When Au substituting for Ge (4-fold site) in titanite-type CaGe2O5 (space group C2/c) (1 in 8) is calculated with HSE, the lattice constant a is 6.465 Å, the lattice constant b is 9.008 Å, the lattice constant c is 6.941 Å and the change in volume per atom is 1.834 %. We ran GGA-PBEsol on a neutral Zr-on-Hf antisite in HfZr2S6 (space group P-3m1) (36-atom cell, from the pure elements) and found that its formation energy is -0.15 eV. When a neutral lithium-on-cadmium antisite (site 3 of 3) in Cd3 Li1 O4 Rb1 (space group Cm, No. 8) (27-atom supercell, referenced to the pure elements) is calculated with r²SCAN (remark: doubtful), the formation energy is 0.25 eV. We ran mBEEF on B4 Ta3 (space group Immm, No. 71) and found that its density of states within about 0.4 eV of the Fermi level is 0.267 states/eV per atom. We ran r²SCAN+SOC on a neutral vacancy on the calcium sublattice (5-fold site) in Ag2 Au1 Ca4 (space group R-3m, No. 166) (cell size N_atoms = 28) and found that its density of states within about 0.4 eV of the Fermi level is 0.627 states/eV per atom. We ran r²SCAN on Co1 Fe1 Ga1 Rh1 (space group F-43m, No. 216) and found that its volume is 12.6 Å³ per atom. We ran BEEF-vdW on a ruthenium dopant on a platinum site (site 1 of 3) in Cu1 La2 Pt4 Si3 (space group C222, No. 21) (1 in every 12 substituted) and found that its density of states within about 0.4 eV of the Fermi level is 0.518 states/eV per atom. When a bismuth dopant on a tellurium site in Pt2 Se4 Te2 V1 (space group C2/m, No. 12) (1 in every 6 substituted) is calculated with r²SCAN+D3(BJ), the lattice constant a is 6.539 Å, the lattice constant b is 11.24 Å, the lattice constant c is 5.532 Å, the mean distance from the doped site to its 3 nearest neighbours is 2.810 Å and the change in volume per atom is -0.118 %. We ran HISS on Mg1 Sc3 Se8 Y3 (space group R-3m, No. 166) and found that its density of states within about 0.4 eV of the Fermi level is 0.237 states/eV per atom. When YAuSi (space group Pnma) is calculated with mBEEF, the density of states within about 0.4 eV of the Fermi level is 0.336 states/eV per atom. When a bromine dopant on an oxygen site in rutile titania (space group P4_2/mnm, No. 136) (with 6.25% bromine) is calculated with r²SCAN, the net spin moment of the cell is 1 μB and the largest spin moment on one atom is 0.180 μB. When Ga1 Pd3 Pt12 (space group P4/mmm, No. 123) is calculated with TM, the density of states within about 0.4 eV of the Fermi level is 1.257 states/eV per atom. When a niobium dopant on a vanadium site in Co1 Ir2 V1 (space group P4/mmm, No. 123) (1 in every 8 substituted) is calculated with HSE (remark: doubtful: it includes the strain energy of another functional's geometry), the substitution energy is -0.29 eV. We ran GGA-PBEsol on the (100) surface of LaRuCoB2 (space group I-4m2) (7.5 Å film) and found that its work function is 4.10 eV. We ran GGA-PBEsol on Ca1 Hf1 Ir1(100) surface (space group P4/nmm, No. 129) (d_slab = 9.0 Å) and found that its work function is 3.34 eV. We ran HSE on YCu2Ga2 (space group P4/nmm) and found that its calculated band gap is 0.00 eV.